binary-encounter-Bethe (BEB) theory on G0W0 levels//ωB97X-D3(BJ) predicts that gaseous Sn(O)Me2 (name: dimethyloxotin) (remark: this method missed its lab check) has a peak total electron-impact ionization cross section of 12.5 Å².
binary-encounter-Bethe (BEB) theory on G0W0 levels//ωB97X-D3(BJ) gives gaseous BF (name: boron monofluoride) (remark: this method missed its lab check) a peak total electron-impact ionization cross section of 2.90 Å².
binary-encounter-Bethe (BEB) theory on Hartree-Fock orbitals with an ωB97M-V threshold gives gaseous Se(NH2)(NEt2) (name: amido(diethylamido)selenium) (remark: this method missed its lab check) a peak total electron-impact ionization cross section of 19.2 Å².
binary-encounter-Bethe (BEB) theory on G0W0 levels//ωB97X-D3(BJ) gives gaseous BCl2(hmds) (name: (bis(trimethylsilyl)amino)dichloroborane) (remark: this method missed its lab check) a peak total electron-impact ionization cross section of 36.4 Å².
binary-encounter-Bethe (BEB) theory on G0W0 levels//ωB97X-D3(BJ) gives gaseous InMe2(NSi2H6) (name: (disilylamido)dimethylindium) (remark: this method missed its lab check) a peak total electron-impact ionization cross section of 22.0 Å².
binary-encounter-Bethe (BEB) theory on Hartree-Fock orbitals with an ωB97M-V threshold gives gaseous SnMeF (name: fluoro(methyl)tin) (remark: this method missed its lab check) a peak total electron-impact ionization cross section of 7.65 Å².
binary-encounter-Bethe (BEB) theory on Hartree-Fock orbitals with an ωB97M-V threshold predicts that gaseous NbCl4(NHtBu) (name: (tert-butylamido)tetrachloroniobium) (remark: not checked against measurements) has a peak total electron-impact ionization cross section of 27.6 Å² and an electron energy at the peak of the ionization cross section of 75 eV.
binary-encounter-Bethe (BEB) theory on Hartree-Fock orbitals with an ωB97M-V threshold gives gaseous SeF (name: selenium monofluoride) (remark: this method missed its lab check) a peak total electron-impact ionization cross section of 4.61 Å².
binary-encounter-Bethe (BEB) theory on G0W0 levels//ωB97X-D3(BJ) gives gaseous Fe(PF3)2 (name: bis(trifluorophosphine)iron) (remark: not checked against measurements) a peak total electron-impact ionization cross section of 17.2 Å² and an electron energy at the peak of the ionization cross section of 108 eV.
binary-encounter-Bethe (BEB) theory on G0W0 levels//ωB97X-D3(BJ) predicts that gaseous Zn(OH)(dmap) (name: (1-dimethylamino-2-propoxo)(hydroxo)zinc) (remark: this method missed its lab check) has a peak total electron-impact ionization cross section of 22.4 Å².
binary-encounter-Bethe (BEB) theory on G0W0 levels//ωB97X-D3(BJ) predicts that gaseous Ag(MeCp) (name: (methylcyclopentadienyl)silver) (remark: not checked against measurements) has a peak total electron-impact ionization cross section of 22.6 Å² and an electron energy at the peak of the ionization cross section of 72 eV.
binary-encounter-Bethe (BEB) theory on G0W0 levels//ωB97X-D3(BJ) predicts that gaseous Te(SH)2 (name: bis(sulfanyl)tellurium) (remark: this method missed its lab check) has a peak total electron-impact ionization cross section of 14.4 Å².
binary-encounter-Bethe (BEB) theory on G0W0 levels//ωB97X-D3(BJ) gives gaseous Mn2(CO)10 (name: dimanganese decacarbonyl) (remark: not checked against measurements) a peak total electron-impact ionization cross section of 37.4 Å² and an electron energy at the peak of the ionization cross section of 96 eV.
binary-encounter-Bethe (BEB) theory on G0W0 levels//ωB97X-D3(BJ) gives gaseous TiF(NH2) (name: amidofluorotitanium) (remark: not checked against measurements) a peak total electron-impact ionization cross section of 8.38 Å² and an electron energy at the peak of the ionization cross section of 84 eV.
binary-encounter-Bethe (BEB) theory on Hartree-Fock orbitals with an ωB97M-V threshold gives gaseous AlMe2(SiCl3) (name: dimethyl(trichlorosilyl)aluminium) (remark: this method missed its lab check) a peak total electron-impact ionization cross section of 20.6 Å².
binary-encounter-Bethe (BEB) theory on G0W0 levels//ωB97X-D3(BJ) gives gaseous In(EtCp)Me (name: (ethylcyclopentadienyl)(methyl)indium) (remark: this method missed its lab check) a peak total electron-impact ionization cross section of 26.8 Å².
binary-encounter-Bethe (BEB) theory on Hartree-Fock orbitals with an ωB97M-V threshold gives gaseous SnCl3(NEtMe) (name: trichloro(ethylmethylamido)tin) (remark: this method missed its lab check) a peak total electron-impact ionization cross section of 21.8 Å².
binary-encounter-Bethe (BEB) theory on G0W0 levels//ωB97X-D3(BJ) gives gaseous Hf(NMe2)2(OiPr) (name: bis(dimethylamido)(isopropoxo)hafnium) (remark: not checked against measurements) a peak total electron-impact ionization cross section of 34.0 Å² and an electron energy at the peak of the ionization cross section of 72 eV.
binary-encounter-Bethe (BEB) theory on G0W0 levels//ωB97X-D3(BJ) gives gaseous SiH2(SH) (name: dihydrido(sulfanyl)silicon) (remark: this method missed its lab check) a peak total electron-impact ionization cross section of 8.84 Å².
binary-encounter-Bethe (BEB) theory on G0W0 levels//ωB97X-D3(BJ) predicts that gaseous OsOCl2 (name: dichlorooxoosmium) (remark: not checked against measurements) has a peak total electron-impact ionization cross section of 13.6 Å² and an electron energy at the peak of the ionization cross section of 74 eV.
binary-encounter-Bethe (BEB) theory on G0W0 levels//ωB97X-D3(BJ) predicts that gaseous WO2(OMe) (name: methoxodioxotungsten) (remark: not checked against measurements) has a peak total electron-impact ionization cross section of 12.4 Å² and an electron energy at the peak of the ionization cross section of 86 eV.
binary-encounter-Bethe (BEB) theory on G0W0 levels//ωB97X-D3(BJ) predicts that gaseous Sb(OH)3 (name: trihydroxoantimony) (remark: this method missed its lab check) has a peak total electron-impact ionization cross section of 10.1 Å².
binary-encounter-Bethe (BEB) theory on G0W0 levels//ωB97X-D3(BJ) gives gaseous W(CO)2(NH3) (name: amminedicarbonyltungsten) (remark: not checked against measurements) a peak total electron-impact ionization cross section of 18.2 Å² and an electron energy at the peak of the ionization cross section of 70 eV.
binary-encounter-Bethe (BEB) theory on G0W0 levels//ωB97X-D3(BJ) predicts that gaseous GeCl3(NHtBu) (name: (tert-butylamino)trichlorogermane) (remark: this method missed its lab check) has a peak total electron-impact ionization cross section of 26.8 Å².
binary-encounter-Bethe (BEB) theory on G0W0 levels//ωB97X-D3(BJ) gives gaseous TiCl3(hmds) (name: (bis(trimethylsilyl)amido)trichlorotitanium) (remark: not checked against measurements) a peak total electron-impact ionization cross section of 41.4 Å² and an electron energy at the peak of the ionization cross section of 70 eV.
binary-encounter-Bethe (BEB) theory on G0W0 levels//ωB97X-D3(BJ) gives gaseous ScCp2H (name: bis(cyclopentadienyl)hydridoscandium) (remark: not checked against measurements) a peak total electron-impact ionization cross section of 28.5 Å² and an electron energy at the peak of the ionization cross section of 70 eV.
binary-encounter-Bethe (BEB) theory on Hartree-Fock orbitals with an ωB97M-V threshold predicts that gaseous S(OH)(OtBu) (name: (tert-butoxo)(hydroxo)sulfur) (remark: this method missed its lab check) has a peak total electron-impact ionization cross section of 16.6 Å².
binary-encounter-Bethe (BEB) theory on G0W0 levels//ωB97X-D3(BJ) predicts that gaseous SiH3(nPr) (name: propylsilane) (remark: this method missed its lab check) has a peak total electron-impact ionization cross section of 13.4 Å².
binary-encounter-Bethe (BEB) theory on G0W0 levels//ωB97X-D3(BJ) predicts that gaseous Al(NEt2) (name: (diethylamido)aluminium) (remark: this method missed its lab check) has a peak total electron-impact ionization cross section of 18.1 Å².
binary-encounter-Bethe (BEB) theory on Hartree-Fock orbitals with an ωB97M-V threshold gives gaseous SiHClBr2 (name: dibromochlorosilane) (remark: this method missed its lab check) a peak total electron-impact ionization cross section of 13.5 Å².
binary-encounter-Bethe (BEB) theory on Hartree-Fock orbitals with an ωB97M-V threshold gives gaseous GeF2Br2 (name: dibromodifluorogermane) (remark: this method missed its lab check) a peak total electron-impact ionization cross section of 11.0 Å².
binary-encounter-Bethe (BEB) theory on G0W0 levels//ωB97X-D3(BJ) predicts that gaseous InMe(NMe3) (name: methyl(trimethylamine)indium) (remark: this method missed its lab check) has a peak total electron-impact ionization cross section of 20.3 Å².